Computed values

Formula; Symmetry; Theory; CIELAB lightness L*; Colour parameter a*; CIELAB yellow-blue coordinate b*; C* (CIELAB color)
Al13Zn3; Amm2, No. 38; DFT (r2SCAN); 95; -1; -1; 2
Ho2InNi2; P4/mbm, No. 127; DFT (r2SCAN); 80; 0.00; 3; 3
Pd2RhSc2Sn3Y; Amm2, No. 38; DFT (r2SCAN); 77; -3; 5; 6
CoLa2SnY; P4/mmm, No. 123; DFT (r2SCAN); 74; 1; 1; 1
LaScSn; I4/mmm; DFT (r2SCAN); 73; 2; 5; 5
BiZrSi2O8; I-4m2; DFT (r2SCAN); 44; -11; 4; 12
Cu4ScY; Immm, No. 71; DFT (r2SCAN); 82; 11; 18; 22
Ru5Sc4Ti; P4/mmm, No. 123; DFT (r2SCAN); 73; 0.00; -2; 2